Compound & Method & Remark & Result \\
\hline
transfer of one O atom from adsorbed cyclo[CH(O)CHCHCHCHCH] to the Ru(10$\bar{1}$5) surface to leave adsorbed C$_{6}$H$_{6}$ & harmonic transition-state theory on RPBE//rev-vdW-DF2 & - & 200 °C forward rate constant, log10(k/s⁻¹) 8.1; 300 °C forward rate constant, log10(k/s⁻¹) 9.1; 400 °C forward rate constant, log10(k/s⁻¹) 9.7; log10 of the reverse rate coefficient in s⁻¹ per surface site at 300 °C, for unit coverages of the reacting species -5.0 \\
bond scission of adsorbed Mo(PF)F that gives Mo(PF)* and F* on molybdenum (110) & harmonic transition-state theory on RPBE//rev-vdW-DF2 & - & 200 °C forward rate constant, log10(k/s⁻¹) 6.3; 300 °C forward rate constant, log10(k/s⁻¹) 7.4; 400 °C forward rate constant, log10(k/s⁻¹) 8.2; log10 of the reverse rate coefficient in s⁻¹ per surface site at 300 °C, for unit coverages of the reacting species 10.4 \\
bond scission of adsorbed SiHF that gives SiH* and F* on rhodium (211) & harmonic transition-state theory on r2SCAN+rVV10//rev-vdW-DF2 & the same calculation in rev-vdW-DF2 missed its lab check on barriers; the slab's lower magnetic state isn't used & 200 °C forward rate constant, log10(k/s⁻¹) -1.1; 300 °C forward rate constant, log10(k/s⁻¹) 1.4; 400 °C forward rate constant, log10(k/s⁻¹) 3.1; log10 of the reverse rate coefficient in s⁻¹ per surface site at 300 °C, for unit coverages of the reacting species 3.0 \\
bond scission of adsorbed CH$_{2}$CHCCH that gives CHCHCCH* and H* on iridium (211) & harmonic transition-state theory on optB88-vdW//rev-vdW-DF2 & the same calculation in rev-vdW-DF2 missed its lab check on barriers & 200 °C forward rate constant, log10(k/s⁻¹) 6.4; 300 °C forward rate constant, log10(k/s⁻¹) 7.6; 400 °C forward rate constant, log10(k/s⁻¹) 8.4; log10 of the reverse rate coefficient in s⁻¹ per surface site at 300 °C, for unit coverages of the reacting species 5.6; log10 γ at 300 °C, γ = reaction probability per gas-surface collision 0.0 \\